Computed values

We ran HSE06 on r²SCAN geometries on substitutional Fe on the Si site at the Si-core 30° Shockley partial in the basal plane of SiC (silicon carbide) (space group P6<sub>3</sub>mc) (4H polytype, Burgers vector 1/3⟨1-100⟩, line along ⟨11-20⟩, glide plane (0001), core structure: glide set, with its core atoms paired along the line, one defect per 12.3 Å of line) (remark: not checked against measurements) and found that its transition level above the bulk valence band (+1/0, in the bulk) is 0.41 eV, its transition level above the bulk valence band (0/-1, in the bulk) is 0.88 eV and its transition level above the bulk valence band (-1/-2, in the bulk) is 2.86 eV. When the point defect Zr<sub>Al</sub> in AlN (aluminum nitride) (0 charge state, S = 1/2, symmetry close to Cs) is calculated with DD-PBE0 on HSE06 geometries, the net spin on all the Al atoms is 0.17 electrons, the net spin on all the N atoms is 0.23 electrons and the net spin on all the Zr atoms is 0.60 electrons. When GaN(10-10) with one NH<sub>2</sub> on each top Ga and one H on each top N, after adsorption of 2.0 HCl per nm² (lateral cell area of 0.99 nm²) is calculated with r²SCAN+rVV10, the highest occupied level of the slab's upper half (relative to vacuum) is -6.14 eV and the lowest unoccupied level of the slab's upper half (relative to vacuum) is -3.48 eV. When the atomic S adsorbate on the Si-terminated ZrSi<sub>2</sub> (021) facet (axes c < a < b, 1.6×10¹⁴ S atoms/cm², most stable site) is calculated with rev-vdW-DF2, the vibrational frequency of S in the fixed host (lowest of three modes) is 195 cm⁻¹, the vibrational frequency of S in the fixed host (middle of three modes) is 207 cm⁻¹ and the vibrational frequency of S in the fixed host (highest of three modes) is 349 cm⁻¹.